We ran r²SCAN on In3 K1 S5 in C2/m and found that its density of states effective mass for electrons is 0.25 mₑ, its conduction band effective density of states Nc at 300 K is 3.1e+18 cm^-3, its energy separation to the next conduction band is 0.54 eV, its effective hole mass is 1.5 mₑ, its mh* (DOS) is 3.9 mₑ and its effective density of states for holes at T = 300 K is 1.9e+20 cm^-3.

We ran r2SCAN+rVV10 shifted to the HSE06 gap on C12H24B2F8GdNa5O21 in R32 and found that its static index of refraction (electronic only) is 1.49, its electronic dielectric constant is 2.22, its refractive index at 589 nm is 1.50, its long-wavelength refractive-index anisotropy is 0.004, its optical birefringence at 589 nm is 0.003 and its Abbe number Vd is 76.

When As2 S1 Zr6 in C2/m is calculated with r²SCAN, the electric field gradient Vzz at As is -4.41 ×10²¹ V/m², the asymmetry parameter η of the As EFG tensor is 0.89, the As quadrupolar coupling magnitude is 33.1 MHz, the highest As NQR frequency is 18.6 MHz, the electric field gradient Vzz at S is 1.61 ×10²¹ V/m² and the asymmetry parameter η of the S EFG tensor is 0.47.

We ran r²SCAN on KScGe2O6 in C2/c and found that its mean Bader effective charge QB of K is 0.85 e, its mean Bader effective charge QB of Sc is 2.15 e, its mean Bader effective charge QB of Ge is 2.49 e and its mean Bader effective charge QB of O is -1.33 e.

We ran r²SCAN on Hf6 O1 Zn6 in Fd-3m and found that its reflectance dip wavelength is 690 nm and its reflectivity at the dip is 49 %.

When Cu1 La5 in P4/mmm is calculated with r²SCAN, the CIELAB lightness L* is 83, the a* coordinate in CIELAB color space is 0.00, the yellowness (b*) is -3 and the C*ab is 3.

We ran r²SCAN on SrAu4Al8Si in P4mm and found that its nearest-neighbour Au–Si distance is 2.53 angstrom, its nearest-neighbour Au–Al distance is 2.57 angstrom and its nearest-neighbour Sr–Si distance is 3.25 angstrom.

We ran r²SCAN on As3 Bi1 Cu4 Sr2 in P-4m2 and found that its number of electrons in occupied 3d states per Cu atom is 9.8, its DOS-weighted average of E − EF over occupied Cu 3d states is -3.03 eV, its number of electrons in occupied 6s states per Bi atom is 1.8, its DOS-weighted average of E − EF over occupied Bi 6s states is -11.30 eV, its number of electrons in occupied 6p states per Bi atom is 3.6 and its DOS-weighted average of E − EF over occupied Bi 6p states is -3.55 eV.

We ran r²SCAN on Cr1 N5 Sr5 in C2/m and found that its density of states effective mass for electrons is 1.4 mₑ, its conduction band effective density of states Nc at 300 K is 4.3e+19 cm^-3, its energy separation to the next conduction band is 0.63 eV, its effective hole mass is 1.3 mₑ, its mh* (DOS) is 3.0 mₑ and its effective density of states for holes at T = 300 K is 1.3e+20 cm^-3.

When C13H12O6 in P2_1 is calculated with r2SCAN+rVV10, the mean Bader effective charge QB of C is 0.41 e, the mean Bader effective charge QB of H is 0.12 e and the mean Bader effective charge QB of O is -1.14 e.

When Cl1 Se1 V1 in C2/m is calculated with r2SCAN+rVV10, the energy above the convex hull is 0.0 meV per atom, the atomisation energy per atom is 4.31 eV atom⁻¹ and the calculated density is 4.26 g/cc.

When Co1 Eu1 O1 Se1 in P6_3mc is calculated with r²SCAN, the nearest-neighbour Co–O distance is 1.87 angstrom, the nearest-neighbour Eu–O distance is 2.37 angstrom and the nearest-neighbour Co–Se distance is 2.44 angstrom.